We ran DFT-LDA on Tl8WSSe6 [P3m1] (remark: doubtful: it includes the strain energy of another functional's geometry) and found that its formation energy per atom is 0.12 eV/atom.

We ran r2SCAN meta-GGA on Nb4TaN5 [Cm, No. 8] (ε_biax = -3% in the (001) plane) and found that its largest Nb–ligand distance in the first coordination shell is 2.278 Å and its lattice strain perpendicular to the (001) planes is 1.933 %.

When WSe3 [P4/nmm, No. 129] is calculated with PET-OMAD-S (machine-learned potential), the atomic volume is 32.4 Å3/atom.

When SnTiPb2O6 [I4mm, No. 107] is calculated with HSE06 hybrid DFT, the calculated energy gap is 4.07 eV.